Computed values

At the vdW-DF-C09 level, MgZnO2 (space group P4/mmm, No. 123) shows a mean atomic volume of 9.7 Å3/atom. According to GGA-PBEsol, a (001)-oriented surface of Si (space group C2/m, No. 12) (4.7 Å thick hydrogen-passivated film) has a valence band maximum below the vacuum level of 5.14 eV. According to PET-OMat-S+D3(BJ) (machine-learned potential), BiSbS3 (space group Cm, No. 8) has a mean atomic volume of 24.3 Å3/atom. At the GGA-PBE level, B4P3N (space group P-43m) shows a directionally averaged hole effective mass (harmonic mean) of 0.281 mₑ, a G_VRH of 182.2 GPa, a Hill-averaged Young's modulus of 412.3 GPa, a maximum phonon frequency at Γ (simulation cell) of 861.4 1/cm and a mixing energy relative to BN and BP in the F-43m structure of 341.8 meV atom⁻¹.